Calculated properties

We ran hybrid DFT (HSE06) on titanium substituting for silicon paired with a carbon vacancy in 4H-SiC (No. 186) (4H polytype, charge +1, spin 1/2, on the hexagonal site of C and the quasi-cubic site of Si, about Cs symmetry, nucleus: Si with 3 C at 1.86 to 1.87 Å, 2.82 Å from the atom with the most spin) (remark: the isotropic part lacks core polarization) and found that its principal ²⁹Si hyperfine value (smallest in size) is -52.9 MHz, its principal ²⁹Si hyperfine value (middle in size) is -54.1 MHz and its principal ²⁹Si hyperfine value (largest in size) is -118 MHz.
When a substitutional gold atom paired with a substitutional nitrogen atom in Si (charge +1, spin 1/2, about C1 symmetry, nucleus: Si with 4 Si at 2.35 to 2.39 Å, 5.97 Å from the atom with the most spin) is calculated with hybrid DFT (HSE06) (remark: the isotropic part lacks core polarization), the principal ²⁹Si hyperfine value (smallest in size) is -8.34 MHz, the principal ²⁹Si hyperfine value (middle in size) is -8.87 MHz and the principal ²⁹Si hyperfine value (largest in size) is -17.8 MHz.
When magnesium substituting for silicon paired with phosphorus substituting for silicon in low quartz (SiO2) (charge 0, spin 1/2, about C1 symmetry, nucleus: Si with 4 O at 1.58 to 1.64 Å, 4.02 Å from the atom with the most spin) is calculated with hybrid DFT (HSE06) (remark: HSE06, which gave the structure, may spread the hole too far; the isotropic part lacks core polarization), the principal ²⁹Si hyperfine value (smallest in size) is 5.40 MHz, the principal ²⁹Si hyperfine value (middle in size) is 7.55 MHz and the principal ²⁹Si hyperfine value (largest in size) is 7.78 MHz.
We ran hybrid DFT (HSE06) on boron substituting for silicon in sinoite (Si2N2O) (charge +1, spin 1, about C1 symmetry, nucleus: Si with 1 O at 1.61 Å and 3 N at 1.70 to 1.82 Å, 3.4 Å from the atom with the most spin, mean of 2 alike) (remark: the isotropic part lacks core polarization) and found that its principal ²⁹Si hyperfine value (smallest in size) is 12.9 MHz, its principal ²⁹Si hyperfine value (middle in size) is 13.5 MHz and its principal ²⁹Si hyperfine value (largest in size) is 13.9 MHz.